According to transition-state theory on rev-vdW-DF2//r²SCAN+rVV10, the reaction Mo(CO)6 → Mo(CO)5* + CO at a full inhibitor layer of butyl(dimethylamino)dimethylsilane (bound by SiMe2(nBu)(NMe2) + H* → SiC6H15* + C2H7N; 2.1 per nm²) on amorphous SiO2 surface bearing 4.1 OH groups per nm² (1.45 nm² slab cell, gas phase at 10 Pa) (remark: not checked against measurements; one patch of a glass that a learned potential made; the slab has a lower form; with estimated vibrations) has an Arrhenius E_a of the reaction from the adsorbed state at 250 °C of 1.76 eV, a log10(k/s⁻¹) from the adsorbed state at 250 °C of -4.9, a log10 of the reverse rate constant in s⁻¹ at 250 °C of 8.5 and a log10 of the reactive sticking probability at 250 °C of -18.7.